DFT results

Q: What does DFT (PBE) give for a neutral P vacancy (7-fold site) in Mn3P2 in C2/m (30-atom cell)?
A: The density of electronic states g(E) within roughly 0.4 eV on either side of the Fermi level is 0.894 states/eV per atom, the near-E_F spin polarization is -9.12 %, the total spin magnetic moment of the cell is 30.65 μB and the max. atomic spin moment m_s is 3.010 μB.

Task: estimate the PBE+D3 result for ordered Zn0.75Cd0.25P2 in C222.
Answer: conduction-band effective mass 0.26 m_0

Task: estimate the HSEsol result for the (11-20) surface of Pb2TeS in R-3m (8.7 Å film).
Answer: E_vac − E_VBM 5.1 eV

Q: What does DFT-LDA give for a hcp Pb(0001) slab in P6_3/mmc (t_film = 14.6 Å)?
A: The work function is 4.0 eV.
Experimentally, Pb (Fm-3m) has a work function of 4.2 eV.

Task: estimate the r2SCAN meta-GGA result for a HfMoN2(11-20) slab in P-6m2 (t_film = 3.6 Å).
Answer: E_surf 1.6 J m-2

Task: estimate the DFT-LDA result for cubic CdTe in F-43m.
Answer: longitudinal sound speed in the polycrystalline material 3.341 km/s, transverse acoustic velocity v_T in polycrystalline form 1.609 km/s and Debye temperature from elastic constants 168.6 K
As measured, it has a longitudinal speed of sound of 3.35 km/s (zincblende), a transverse speed of sound of 1.7 km/s (zincblende, 300 K) and a Debye temperature of 158 K (sphalerite, best fit to thermal property data).

Q: What does DFT (PBE) give for Hf2Ti3CN4 in R3m?
A: The density of electronic states g(E) within roughly 0.4 eV on either side of the Fermi level is 0.338 states/eV per atom.

Task: estimate the PET-OMAD-S+D3(BJ) (machine-learned potential) result for ordered BiSbSe0.5Te2.5 in R3m.
Answer: G_Hill 19.98 GPa, Young's modulus (Voigt–Reuss–Hill average) 52.30 GPa, elastic stiffness c11 70.58 GPa, elastic stiffness c12 24.42 GPa, elastic stiffness c13 39.34 GPa and elastic stiffness c33 63.50 GPa

Q: What does DFT (PBE) give for a substitutional chlorine impurity at the selenium site (Cl_Se) (6-fold site) in a sheet of Bi2Se3 (+1% in-plane biaxial strain, 8.33% Cl doping)?
A: The work function is 4.6 eV.

Q: What does DFT (PBEsol) give for LaAgW2O8 in C2/m?
A: The V/N is 14 Å³ per atom.

Q: What does DFT-LDA give for a sheet of VSe2 in P-3m1 (layer count 2)?
A: The magnetic moment is 0.0 μ_B/atom.

Task: estimate the DFT (PBE) result for a PbSiGe2(100) slab in Pmn2_1 (t_film = 4.2 Å).
Answer: electron affinity 3.9 eV

Task: estimate the rVV10 result for α-SnO in P4/nmm (under -0.75% of biaxial strain in the (001) plane).
Answer: density of electronic states g(E) within roughly 0.4 eV on either side of the Fermi level 0.044 states/eV per atom

Task: estimate the DFT-LDA result for the (0001) surface of hcp Rh in P63/mmc (19.5 Å film).
Answer: work function 5.6 eV
As measured, Rh (fcc, Fm-3m) has a work function of 4.8 eV (photoelectric).

Q: What does DFT (PBEsol) give for a neutral Hf vacancy (site 1 of 3) in HfSiC2 in P3m1 (36-atom cell) (remark: doubtful: the moment doesn't fit the electron count, so bands are partly filled on this k-mesh)?
A: The theoretical highest occupied to lowest unoccupied eigenvalue gap is 0.000 eV.

Q: What does DFT (PBEsol) give for an ordered Mg0.6Zn0.4O(100) slab in C2/m (t_film = 4.3 Å)?
A: The electron affinity is 4.1 eV.